Relaxed structures from a DFT study of interstitial O near the interface of SiO2 on GaN(1-100)

They can include metastable forms and reference structures, such as a clean host or a free molecule. Learned potentials proposed many of the starting structures, and made any amorphous part.

A periodic cell (Ga80H4N80O71Si35), relaxed in r2SCAN:
270
Lattice="12.7344 0 0 0 10.3688 0 -0.7418 0.9081 25.2844" pbc="T T T"
N 10.895 4.726 0.402
Ga 10.908 2.753 0.578
N 4.579 4.865 0.619
Ga 7.729 8.038 0.645
Ga 10.933 7.958 0.618
Ga 1.397 8.067 0.586
N 10.852 9.913 0.626
N 1.47 10.058 0.576
Ga 1.408 2.819 0.665
N 7.712 4.629 0.684
N 1.4 4.772 0.655
Ga 4.6 2.909 0.788
Ga 4.563 8.085 0.763
N 4.632 10.04 0.794
Ga 7.733 2.72 0.935
N 7.697 10.007 0.873
Ga 12.524 0.26 1.472
Ga 9.337 5.383 1.528
Ga 12.485 5.452 1.453
N 12.516 2.212 1.555
Ga 6.173 5.449 1.644
Ga 2.973 5.503 1.581
N 9.327 7.331 1.569
N 2.939 7.443 1.626
N 12.549 7.402 1.556
Ga 9.342 0.235 1.695
Ga 2.998 0.309 1.661
N 9.408 2.179 1.711
N 2.988 2.259 1.664
N 6.163 7.393 1.665
Ga 6.152 0.286 1.818
N 6.114 2.226 1.824
N 12.507 4.816 3.334
Ga 12.513 2.858 3.392
N 2.977 4.833 3.424
N 9.346 4.797 3.406
Ga 2.972 8.048 3.442
Ga 9.324 7.991 3.399
Ga 12.532 8.026 3.394
N 12.53 9.994 3.351
Ga 9.369 2.848 3.506
Ga 2.976 2.882 3.485
N 6.155 4.821 3.487
Ga 6.161 8.021 3.506
N 9.341 9.949 3.491
N 2.982 10.005 3.464
Ga 6.151 2.87 3.601
N 6.151 9.97 3.593
Ga 1.366 0.296 4.319
Ga 10.955 0.267 4.332
N 1.36 2.241 4.348
Ga 1.352 5.445 4.331
Ga 10.949 5.436 4.337
N 1.394 7.393 4.322
N 10.92 7.382 4.296
Ga 7.772 0.243 4.443
Ga 4.543 0.266 4.448
N 7.779 2.205 4.444
N 10.965 2.215 4.383
Ga 7.77 5.442 4.385
Ga 4.549 5.464 4.396
N 4.546 7.41 4.412
N 7.763 7.387 4.407
N 4.538 2.222 4.454
Ga 1.485 8.122 6.107
Ga 10.841 8.094 6.095
Ga 1.366 2.781 6.212
Ga 10.942 2.777 6.234
N 1.363 4.765 6.183
N 4.552 4.817 6.238
N 7.766 4.803 6.23
N 10.939 4.766 6.196
N 10.891 10.044 6.162
N 1.433 10.069 6.15
Ga 7.766 2.849 6.269
Ga 4.555 2.863 6.271
Ga 4.554 8.028 6.263
Ga 7.752 8.018 6.253
N 4.556 9.979 6.267
N 7.753 9.97 6.269
N -0.203 7.931 6.869
Ga 2.931 5.441 7.14
N 9.376 7.378 7.148
Ga 2.969 0.267 7.165
Ga 9.347 0.258 7.159
N 12.52 2.133 7.171
N 2.965 2.214 7.158
N 6.163 2.207 7.163
N 9.345 2.207 7.194
Ga 12.52 5.122 7.225
Ga 6.164 5.434 7.153
Ga 9.37 5.423 7.158
N 2.937 7.397 7.188
N 6.149 7.384 7.169
Ga -0.205 10.449 7.152
Ga 6.153 10.617 7.161
O -0.116 6.873 7.861
Ga -0.226 2.717 9.028
Ga 2.958 2.838 8.98
Ga 6.165 2.838 8.997
Ga 9.344 2.829 9.035
N 2.943 4.799 8.979
N 6.168 4.792 8.995
N 9.36 4.783 9.005
Ga 6.146 8.016 9.011
Ga 9.385 8.006 8.994
N 2.955 9.958 8.991
N 6.146 9.966 8.985
N 9.354 9.959 8.989
N -0.223 4.649 9.1
Ga 2.945 8.014 9.066
N -0.2 9.94 9.056
Ga -0.167 8.033 9.354
N 1.394 2.139 9.896
N 4.565 2.18 9.871
Ga 1.364 5.422 9.949
Ga 4.554 5.437 9.882
Ga 7.769 5.402 9.941
N 7.769 7.355 9.867
Ga 4.55 10.585 9.913
Ga 7.739 10.614 9.884
Ga 10.926 10.582 9.949
N 7.739 2.203 9.959
N 10.908 2.158 9.98
Ga 10.932 5.378 9.99
N 10.916 7.342 10.048
N 4.551 7.386 9.982
Ga 1.402 10.561 9.978
N 1.451 7.373 10.2
Ga 1.377 2.849 11.667
Ga 4.549 2.836 11.672
N 4.554 4.795 11.686
Ga 7.77 8.021 11.66
N 4.527 9.947 11.734
N 7.721 9.967 11.685
Ga 7.71 2.822 11.821
Ga 10.934 2.827 11.812
N 1.359 4.807 11.762
N 7.782 4.765 11.802
N 10.896 4.772 11.845
N 1.388 9.913 11.806
N 10.937 9.931 11.771
Ga 4.571 8.012 11.856
Ga 10.925 7.984 11.859
Ga 1.437 7.995 12.111
N 2.957 2.215 12.544
N -0.164 2.126 12.638
N 6.244 7.322 12.628
Ga 9.312 10.572 12.629
N 6.086 2.128 12.725
N 9.324 2.135 12.671
Ga 2.984 5.394 12.683
Ga 6.142 5.367 12.659
N 9.291 7.402 12.705
Ga -0.206 10.526 12.73
Ga 6.13 10.533 12.675
Ga 2.968 10.606 12.748
Ga -0.22 5.346 12.791
Ga 9.328 5.42 12.838
N -0.25 7.3 12.96
N 3.106 7.352 13.149
H 9.34 2.416 13.654
Si 2.904 2.848 14.19
O 2.9 4.435 14.19
O 5.992 4.399 14.19
O 6.081 9.525 14.2
O 9.14 9.765 14.226
H 2.916 10.272 14.225
Si 0.039 2.736 14.272
Si 5.764 2.825 14.332
O -0.193 4.317 14.294
Si 6.363 7.953 14.279
Si 9.197 8.169 14.306
O -0.227 9.594 14.309
O 9.443 5.009 14.612
Si 12.14 8.056 14.56
O 1.515 2.28 14.804
O 4.286 2.337 14.844
Si 3.633 7.461 14.923
O 7.809 7.592 14.941
O 5.21 7.057 14.975
O 10.59 7.748 14.986
O 11.651 1.892 15.071
O 6.706 2.142 15.415
O 3.687 8.903 15.709
O 0.157 7.354 15.795
O 2.846 6.436 15.886
Si 9.353 4.692 16.185
Si 11.363 2.271 16.613
O 10.373 3.513 16.611
O 7.895 4.125 16.562
Si 7.269 2.678 16.828
O 8.244 1.453 17.146
O 0.032 2.707 17.27
O 9.633 5.868 17.256
Si 3.902 9.163 17.312
O 10.777 1.014 17.436
Si 0.1 7.587 17.411
Si 2.788 6.414 17.519
O 0.406 9.17 17.576
O 2.804 10.3 17.677
O 1.248 6.592 17.982
O 3.637 7.71 17.998
O 5.298 9.631 18.015
O 6.261 2.903 18.052
Si 9.354 1.063 18.21
O 3.426 5.094 18.194
O 11.48 7.307 18.223
Si 1.438 9.993 18.494
Si 10.122 6.536 18.638
Si 0.424 2.505 18.823
O 9.024 10.013 18.825
O 0.811 0.968 19.088
O 1.63 3.475 19.135
O 8.932 7.497 19.152
O 9.39 2.238 19.327
O 4.133 2.776 19.389
Si 3.1 4.007 19.363
Si 5.722 2.542 19.522
Si 5.633 9.838 19.617
O 1.821 8.999 19.683
O 11.93 2.938 19.758
O 6.045 1.009 19.874
O 10.442 5.588 19.936
Si 8.55 8.885 19.861
O 6.936 8.965 20.068
Si 10.576 2.388 20.424
O 4.309 9.539 20.523
O 6.374 3.434 20.715
O 3.144 4.641 20.838
Si 2.908 8.76 20.832
O 10.877 0.898 20.939
O 3.277 7.208 20.891
O 8.162 5.334 21.143
O 5.475 5.842 21.209
O 9.421 9.078 21.232
Si 9.76 5.072 21.322
O 10.072 3.487 21.489
Si 6.683 4.799 21.523
Si 3.876 5.881 21.524
O 12.062 8.988 21.766
Si 10.712 9.904 21.791
O 2.07 9.15 22.146
O 10.349 5.761 22.701
Si 0.586 9.299 22.779
O 6.692 4.687 23.147
O 3.482 5.803 23.104
O 0.324 10.89 23.092
O 10.54 10.438 23.302
O 2.638 0.929 23.816
O 8.219 11.075 23.796
O 8.269 6.615 23.926
O 5.436 11.115 23.851
Si 9.876 6.479 24.085
O 5.635 6.833 24.111
O 0.547 8.439 24.142
Si 1.101 1.314 24.235
Si 6.899 5.861 24.234
Si 9.753 1.06 24.267
O 10.102 2.624 24.347
O 0.787 2.877 24.344
O 10.438 7.943 24.337
Si 4.045 6.644 24.352
H 7.006 8.766 24.419
Si 6.867 1.201 24.518
Si 4.04 1.339 24.472
O 4.088 2.934 24.525
O 3.493 8.13 24.48
O 6.969 2.773 24.651
H 0.691 6.024 24.975

A periodic cell (Ga80H4N80O71Si35), relaxed in r2SCAN:
270
Lattice="12.7344 0 0 0 10.3688 0 -0.7418 0.9081 25.2844" pbc="T T T"
N 10.883 4.71 0.404
Ga 10.896 2.737 0.582
N 4.56 4.847 0.622
Ga 10.922 7.942 0.629
Ga 1.378 8.049 0.601
Ga 7.709 8.024 0.645
N 10.841 9.897 0.635
N 1.454 10.039 0.59
Ga 1.394 2.801 0.675
N 7.698 4.615 0.684
N 1.385 4.754 0.66
Ga 4.582 2.891 0.795
Ga 4.531 8.069 0.788
N 4.61 10.022 0.812
Ga 7.72 2.706 0.933
N 7.685 9.993 0.883
Ga 12.511 0.244 1.483
Ga 9.323 5.365 1.526
Ga 12.47 5.43 1.462
N 12.502 2.194 1.564
Ga 6.157 5.432 1.642
Ga 2.956 5.485 1.589
N 9.31 7.314 1.568
N 12.533 7.383 1.581
Ga 9.332 0.22 1.704
Ga 2.976 0.289 1.683
N 2.971 2.24 1.676
N 9.395 2.163 1.712
N 2.904 7.427 1.667
N 6.142 7.377 1.657
Ga 6.136 0.274 1.822
N 6.101 2.212 1.824
N 12.496 4.794 3.34
Ga 12.504 2.831 3.404
N 2.96 4.818 3.428
N 9.334 4.781 3.401
Ga 9.295 7.973 3.389
Ga 12.514 8.014 3.417
N 12.52 9.974 3.363
Ga 9.359 2.831 3.507
Ga 2.958 2.862 3.497
N 6.139 4.807 3.482
Ga 2.928 8.028 3.493
Ga 6.132 8.006 3.493
N 9.334 9.931 3.506
N 2.957 9.984 3.49
Ga 6.138 2.859 3.599
N 6.134 9.955 3.595
Ga 10.952 0.241 4.346
Ga 1.341 5.425 4.343
Ga 10.933 5.408 4.344
N 10.9 7.367 4.309
Ga 7.755 0.238 4.438
Ga 1.345 0.256 4.358
N 1.347 2.205 4.367
N 7.766 2.194 4.436
N 10.952 2.182 4.39
Ga 4.537 5.447 4.399
Ga 7.755 5.427 4.38
N 1.335 7.384 4.424
N 4.526 7.395 4.416
N 7.731 7.374 4.388
Ga 4.531 0.255 4.451
N 4.527 2.209 4.452
Ga 10.651 8.093 6.059
Ga 1.363 2.809 6.215
Ga 10.935 2.803 6.228
N 10.939 4.742 6.182
N 1.378 4.76 6.178
N 4.558 4.797 6.234
N 7.758 4.785 6.218
Ga 7.663 8.024 6.23
Ga 1.494 8.053 6.239
N 1.38 9.99 6.202
N 10.931 9.981 6.199
Ga 4.549 2.848 6.271
Ga 7.762 2.838 6.263
Ga 4.565 8.029 6.263
N 4.547 9.979 6.268
N 7.742 9.975 6.261
Ga 2.951 5.441 7.142
Ga 6.165 5.425 7.149
Ga 9.365 5.429 7.133
N 9.21 7.379 7.122
N 2.953 2.196 7.153
N 6.16 2.206 7.163
N 9.347 2.193 7.182
N 12.515 2.162 7.161
Ga -0.189 5.32 7.187
O 11.661 7.136 7.25
N 3.033 7.388 7.222
N 6.124 7.373 7.176
Ga -0.205 10.564 7.169
Ga 2.958 10.616 7.175
Ga 6.146 10.623 7.164
Ga 9.341 10.618 7.163
N 0.38 7.269 7.55
Ga -0.217 2.802 9.001
Ga 2.969 2.844 8.975
Ga 6.177 2.844 8.995
Ga 9.356 2.844 9.021
N -0.203 4.751 9.033
N 2.966 4.801 8.977
N 6.186 4.796 8.992
N 9.375 4.798 8.986
Ga 6.174 8.016 9.013
Ga 9.414 8.004 8.961
N -0.186 9.966 9.021
N 2.97 9.966 9.001
N 6.161 9.969 8.983
N 9.372 9.963 8.984
Ga 3 8.018 9.089
Ga -0.047 8.044 9.256
N 1.388 2.173 9.876
N 4.576 2.187 9.868
N 7.755 2.211 9.95
Ga 4.576 5.444 9.882
Ga 7.789 5.413 9.932
Ga 1.39 5.455 9.936
N 7.802 7.364 9.865
Ga 4.568 10.594 9.917
Ga 7.756 10.62 9.877
Ga 10.952 10.601 9.926
N 10.933 2.19 9.953
Ga 10.951 5.419 9.956
N 4.597 7.391 10.001
N 11.001 7.375 9.978
Ga 1.408 10.588 9.967
N 1.516 7.39 10.228
Ga 4.564 2.848 11.668
Ga 1.389 2.867 11.654
N 1.375 4.82 11.745
N 4.574 4.805 11.686
Ga 7.797 8.032 11.652
N 4.547 9.958 11.738
N 7.74 9.979 11.679
N 10.962 9.951 11.744
Ga 7.727 2.835 11.813
Ga 10.952 2.85 11.789
N 7.802 4.777 11.793
N 10.919 4.797 11.813
Ga 10.974 8.001 11.804
N 1.403 9.937 11.794
Ga 4.6 8.023 11.866
Ga 1.468 8.016 12.108
N 2.968 2.229 12.534
N -0.153 2.146 12.624
N 6.276 7.333 12.629
Ga 9.339 10.585 12.608
N 6.103 2.14 12.72
N 9.347 2.15 12.652
Ga 2.999 5.412 12.671
Ga 6.165 5.379 12.655
N 9.337 7.419 12.672
Ga -0.19 10.546 12.717
Ga 6.152 10.546 12.673
Ga 2.983 10.622 12.741
Ga -0.2 5.367 12.77
Ga 9.354 5.437 12.818
N -0.222 7.319 12.943
N 3.136 7.366 13.154
H 9.369 2.429 13.636
Si 2.911 2.865 14.177
O 6.009 4.41 14.186
O 2.905 4.452 14.177
O 6.113 9.538 14.199
O 9.181 9.777 14.206
H 2.924 10.283 14.217
Si 0.047 2.757 14.257
Si 5.775 2.837 14.326
O -0.188 4.338 14.275
Si 6.396 7.966 14.276
Si 9.236 8.181 14.278
O -0.211 9.612 14.295
Si 12.165 8.071 14.542
O 9.453 5.019 14.594
O 1.522 2.301 14.793
O 4.293 2.355 14.832
Si 3.665 7.472 14.923
O 7.851 7.604 14.919
O 5.244 7.077 14.982
O 10.619 7.752 14.971
O 11.662 1.91 15.06
O 6.703 2.145 15.416
O 3.706 8.914 15.709
O 0.184 7.373 15.781
O 2.879 6.442 15.885
Si 9.358 4.702 16.168
O 7.899 4.131 16.543
Si 11.37 2.284 16.601
O 10.377 3.524 16.6
Si 7.277 2.685 16.822
O 8.255 1.461 17.138
O 9.63 5.875 17.245
O 0.035 2.723 17.267
Si 3.909 9.174 17.312
O 10.787 1.024 17.423
Si 0.111 7.592 17.398
Si 2.803 6.423 17.516
O 0.407 9.174 17.58
O 2.806 10.307 17.674
O 1.259 6.598 17.969
O 3.643 7.722 18.002
O 5.301 9.644 18.02
O 6.281 2.91 18.057
Si 9.365 1.069 18.2
O 3.438 5.104 18.196
O 11.489 7.298 18.205
Si 1.441 10.001 18.492
Si 10.126 6.538 18.625
Si 0.427 2.515 18.818
O 9.034 10.018 18.816
O 0.814 0.978 19.081
O 1.635 3.484 19.128
O 8.94 7.505 19.141
O 9.401 2.237 19.324
O 4.137 2.778 19.373
Si 3.107 4.011 19.356
Si 5.726 2.545 19.519
Si 5.635 9.843 19.623
O 1.823 9.014 19.687
O 11.937 2.943 19.761
O 6.044 1.014 19.882
O 10.439 5.593 19.929
Si 8.556 8.892 19.85
O 6.943 8.972 20.063
Si 10.584 2.391 20.425
O 4.313 9.536 20.533
O 6.368 3.441 20.716
O 3.154 4.636 20.837
Si 2.908 8.76 20.835
O 10.885 0.904 20.95
O 3.27 7.205 20.886
O 8.158 5.338 21.142
O 5.473 5.852 21.218
O 9.423 9.083 21.224
Si 9.757 5.077 21.316
O 10.072 3.492 21.485
Si 6.679 4.804 21.523
Si 3.873 5.882 21.524
O 12.058 8.98 21.772
Si 10.713 9.904 21.791
O 2.066 9.135 22.154
O 10.339 5.763 22.699
Si 0.581 9.285 22.787
O 6.688 4.685 23.148
O 3.47 5.802 23.102
O 0.312 10.874 23.104
O 10.528 10.425 23.306
O 2.623 0.905 23.83
O 8.207 11.057 23.808
O 8.258 6.613 23.935
O 5.42 11.093 23.869
Si 9.866 6.47 24.088
O 5.617 6.826 24.121
Si 1.087 1.296 24.249
Si 6.886 5.857 24.236
O 0.538 8.427 24.154
Si 9.741 1.044 24.273
O 10.091 2.607 24.352
O 0.775 2.859 24.356
Si 4.025 6.632 24.36
O 10.435 7.93 24.351
H 6.996 8.759 24.418
Si 6.854 1.185 24.527
Si 4.022 1.317 24.487
O 4.068 2.913 24.534
O 3.46 8.112 24.506
O 6.951 2.758 24.65
H 0.676 6.004 24.979

A periodic cell (Ga80H4N80O71Si35, charge +1, net moment 1 μB), relaxed in r2SCAN:
270
Lattice="12.7344 0 0 0 10.3688 0 -0.7418 0.9081 25.2844" pbc="T T T"
N 10.886 4.7 0.404
Ga 10.899 2.728 0.576
N 4.561 4.841 0.624
Ga 10.927 7.934 0.625
Ga 1.383 8.046 0.593
Ga 7.714 8.017 0.64
N 10.848 9.887 0.636
N 1.46 10.034 0.592
Ga 1.398 2.796 0.671
N 7.697 4.606 0.681
N 1.387 4.749 0.66
Ga 4.587 2.885 0.79
Ga 4.541 8.064 0.784
N 4.617 10.016 0.815
Ga 7.722 2.697 0.925
N 7.691 9.984 0.885
Ga 12.515 0.238 1.474
Ga 9.321 5.356 1.51
Ga 12.471 5.424 1.451
N 12.506 2.188 1.565
Ga 6.16 5.425 1.635
Ga 2.958 5.48 1.583
N 9.314 7.305 1.566
N 12.542 7.375 1.583
Ga 9.338 0.21 1.7
Ga 2.984 0.287 1.675
N 2.976 2.238 1.678
N 9.397 2.151 1.708
N 2.91 7.422 1.665
N 6.15 7.37 1.665
Ga 6.144 0.267 1.821
N 6.105 2.205 1.825
N 12.497 4.791 3.345
Ga 12.502 2.826 3.398
N 2.959 4.823 3.435
N 9.323 4.765 3.389
Ga 9.299 7.965 3.383
Ga 12.515 8.009 3.409
N 12.53 9.968 3.367
Ga 9.357 2.815 3.498
Ga 2.967 2.867 3.49
N 6.138 4.802 3.483
Ga 2.948 8.03 3.472
Ga 6.148 8.002 3.495
N 9.341 9.92 3.509
N 2.965 9.986 3.492
Ga 6.143 2.853 3.595
N 6.144 9.95 3.6
Ga 10.959 0.217 4.347
Ga 1.353 0.279 4.337
Ga 1.339 5.424 4.342
Ga 10.915 5.393 4.312
N 10.899 7.351 4.296
Ga 7.765 0.227 4.441
Ga 4.541 0.257 4.45
N 1.352 2.221 4.368
N 7.769 2.184 4.442
N 10.953 2.157 4.383
Ga 4.542 5.449 4.394
Ga 7.754 5.416 4.374
N 1.345 7.39 4.436
N 4.535 7.397 4.421
N 7.746 7.364 4.403
N 4.53 2.21 4.457
N 10.86 4.69 6.147
Ga 10.743 8.049 6.069
Ga 1.374 2.804 6.213
Ga 10.905 2.754 6.212
N 1.365 4.774 6.195
N 4.553 4.807 6.238
N 7.744 4.78 6.221
Ga 7.724 8.011 6.24
Ga 1.65 8.153 6.157
N 1.408 10.04 6.201
N 10.956 9.954 6.219
Ga 7.76 2.829 6.263
Ga 4.56 2.857 6.269
Ga 4.612 8.031 6.261
N 4.559 9.981 6.274
N 7.761 9.959 6.27
N 12.121 7.035 6.946
Ga 12.451 5.149 7.117
Ga 2.953 5.441 7.145
Ga 9.335 5.402 7.141
Ga 2.988 0.285 7.187
N 2.962 2.222 7.162
N 6.161 2.205 7.17
N 9.338 2.174 7.195
N 12.512 2.177 7.163
Ga 6.161 5.426 7.155
N 3.041 7.398 7.216
N 6.164 7.376 7.184
N 9.311 7.363 7.151
Ga -0.193 10.572 7.182
Ga 6.162 10.622 7.168
Ga 9.353 10.6 7.171
O 0.361 7.73 7.582
Ga -0.218 2.809 9.011
Ga 9.344 2.846 9.029
Ga 2.977 2.87 8.984
Ga 6.175 2.851 9.002
N -0.208 4.781 9.004
N 2.962 4.827 8.981
N 6.18 4.804 8.998
N 9.367 4.8 8.994
Ga 6.17 8.027 9.022
Ga 9.39 8.025 8.987
N 2.966 9.988 9.006
N 6.159 9.976 8.991
N 9.369 9.975 9.002
Ga 2.997 8.045 9.09
N -0.19 10.04 9.063
Ga -0.097 8.169 9.428
N 1.393 2.21 9.883
N 4.574 2.201 9.876
Ga 7.78 5.417 9.946
Ga 1.383 5.47 9.93
Ga 4.576 5.457 9.891
N 7.794 7.37 9.875
Ga 4.571 10.609 9.928
Ga 7.747 10.633 9.892
N 7.749 2.22 9.961
N 10.928 2.224 9.965
Ga 10.943 5.415 9.961
N 4.582 7.406 10.001
N 10.986 7.383 9.971
Ga 1.426 10.636 9.991
Ga 10.929 10.647 9.954
N 1.483 7.416 10.199
Ga 1.386 2.892 11.669
Ga 4.561 2.86 11.68
N 1.366 4.848 11.736
N 4.569 4.818 11.69
Ga 7.785 8.045 11.666
N 4.541 9.972 11.744
N 7.734 9.99 11.69
Ga 7.719 2.845 11.828
Ga 10.945 2.87 11.809
N 7.795 4.786 11.801
N 10.916 4.817 11.815
Ga 10.951 8.012 11.834
N 1.399 9.95 11.802
N 10.954 9.962 11.756
Ga 4.594 8.039 11.874
Ga 1.467 8.034 12.135
N 2.962 2.243 12.539
N -0.157 2.162 12.627
N 6.264 7.343 12.631
Ga 9.328 10.598 12.628
N 6.096 2.151 12.728
N 9.342 2.163 12.665
Ga 2.995 5.425 12.674
Ga 6.158 5.389 12.668
N 9.322 7.427 12.681
Ga -0.196 10.563 12.732
Ga 6.146 10.558 12.689
Ga -0.206 5.383 12.78
Ga 9.344 5.444 12.832
Ga 2.982 10.638 12.757
N -0.231 7.335 12.944
N 3.123 7.379 13.149
H 9.363 2.442 13.649
Si 2.903 2.879 14.187
O 6.003 4.419 14.193
O 2.886 4.465 14.175
O 6.102 9.544 14.206
O 9.166 9.784 14.219
H 2.92 10.29 14.23
Si 0.04 2.769 14.268
Si 5.77 2.847 14.34
O -0.191 4.35 14.275
Si 6.383 7.972 14.285
Si 9.222 8.189 14.294
O -0.212 9.621 14.3
O 9.46 5.017 14.596
Si 12.159 8.083 14.557
O 1.515 2.308 14.796
O 4.285 2.37 14.838
Si 3.651 7.48 14.936
O 7.837 7.604 14.922
O 5.228 7.075 14.973
O 10.612 7.761 14.972
O 11.652 1.916 15.056
O 6.697 2.143 15.419
O 3.702 8.922 15.711
O 0.178 7.377 15.785
O 2.864 6.446 15.885
Si 9.359 4.698 16.174
O 7.9 4.123 16.534
Si 11.367 2.277 16.607
O 10.381 3.523 16.604
Si 7.28 2.678 16.827
O 8.258 1.452 17.129
O 9.627 5.876 17.242
O 0.037 2.708 17.262
Si 3.904 9.177 17.32
O 10.784 1.012 17.419
Si 0.105 7.594 17.408
Si 2.795 6.422 17.521
O 0.404 9.176 17.582
O 2.8 10.309 17.678
O 1.252 6.596 17.972
O 3.638 7.721 17.999
O 5.298 9.643 18.022
O 6.289 2.906 18.062
Si 9.361 1.056 18.198
O 3.433 5.101 18.192
O 11.481 7.301 18.207
Si 1.436 10.001 18.499
Si 10.121 6.535 18.629
Si 0.425 2.512 18.819
O 9.029 10.005 18.809
O 0.81 0.976 19.091
O 1.63 3.484 19.125
O 8.931 7.494 19.146
O 9.397 2.224 19.322
O 4.135 2.772 19.361
Si 3.105 4.005 19.353
Si 5.723 2.54 19.52
Si 5.633 9.839 19.627
O 1.819 9.008 19.689
O 11.928 2.941 19.751
O 6.041 1.01 19.886
O 10.437 5.584 19.927
Si 8.551 8.884 19.851
O 6.939 8.967 20.067
Si 10.58 2.383 20.421
O 4.31 9.529 20.534
O 6.36 3.437 20.719
O 3.159 4.626 20.834
Si 2.906 8.753 20.835
O 3.265 7.197 20.883
O 10.888 0.899 20.952
O 8.157 5.333 21.143
O 5.474 5.852 21.221
O 9.423 9.078 21.222
Si 9.755 5.067 21.311
O 10.068 3.483 21.483
Si 6.677 4.801 21.52
Si 3.872 5.876 21.52
O 12.06 8.971 21.769
Si 10.714 9.896 21.786
O 2.068 9.126 22.157
O 10.338 5.752 22.698
Si 0.582 9.275 22.783
O 6.688 4.681 23.148
O 3.471 5.795 23.101
O 0.313 10.864 23.106
O 10.533 10.41 23.306
O 2.627 0.894 23.834
O 8.213 11.045 23.811
O 8.261 6.612 23.945
O 5.424 11.079 23.872
Si 9.869 6.462 24.082
O 5.618 6.825 24.129
Si 1.092 1.289 24.244
Si 6.886 5.853 24.231
O 0.539 8.418 24.153
Si 9.748 1.032 24.268
O 10.1 2.596 24.353
O 0.781 2.852 24.357
Si 4.026 6.627 24.355
O 10.447 7.916 24.355
H 6.996 8.752 24.415
Si 6.859 1.175 24.524
Si 4.028 1.309 24.484
O 4.074 2.904 24.534
O 3.458 8.105 24.511
O 6.954 2.747 24.646
H 0.679 5.997 24.979
